[HSE06 with spin-orbit coupling where it matters, averaged at 300 K, over all directions] In2SiTe6 (space group C2/c): average hole effective mass (HSE06) = 1.56 m_e
[HSE06 with spin-orbit coupling where it matters, averaged at 300 K, over all directions] α-La2S3: average hole effective mass (HSE06) = 0.87 m_e
[HSE06 with spin-orbit coupling where it matters, averaged at 300 K, over all directions] CdAs2 (space group I4122): average hole effective mass (HSE06) = 0.56 m_e [measured: hole mass 0.094 m_e (tetragonal, single crystal, longitudinal, cyclotron resonance)]
[HSE06 with spin-orbit coupling where it matters, averaged at 300 K, over all directions] chalcopyrite BeGeAs2: average hole effective mass (HSE06) = 0.34 m_e